Simulation summary

crystal & symmetry & system & functional & energy relative to the unstrained cell [meV/atom] & mean in-plane stress, positive in tension [GPa] \\
\hline
BaSr2CaSe4 & Cmmm & +1.5% biaxial strain in the (010) plane, other dimensions held & PET-OMAD-S (machine-learned potential) & 4.474 & 1.540 \\